Simulation summary

## monoclinic ZrO2, Sc–vacancy complex (Sc_Zr–V_O), charge state +2, total spin 1/2, O site with CN = 3 (avg. O–Zr 2.09 Å), point group ≈ C1
DD-PBE0 on HSE06 geometries results
total spin population on the O atoms: 1.03 electrons
total spin population on the Sc atoms: -0.01 electrons
total spin population on the Zr atoms: -0.02 electrons